DFT results

[r2SCAN+rVV10] bare Si0.5Ge0.5(100), with buckled dimers (p(2×2)), Al atom (bonded to 2 C and Cl, and to Ge of the surface) of intact adsorbed AlMe2Cl, coverage 0.82 per nm² (remark: one random arrangement of the alloy; at best metastable, as a reacted form is lower): shortest bond length Al-C = 1.95 Å, longest bond length Al-C = 1.96 Å, bond length Al-Cl = 2.45 Å, bond length Al-Ge (to the surface) = 2.54 Å, height above the adsorbate-free surface's top heavy atom = 1.8 Å
[r2SCAN+rVV10] pristine AlN (10-10) facet, Al atom (bonded to 2 C, and to N of the surface) of intact adsorbed AlEt3, adsorbed at an areal density of 1.08/nm² (remark: partly dissociated, with a bond stretched by over 18%; at best metastable, as a reacted form is lower): shortest bond length Al-C = 1.99 Å, longest bond length Al-C = 2.00 Å, bond length Al-N (to the surface) = 1.86 Å, height above the adsorbate-free surface's top heavy atom = 1.9 Å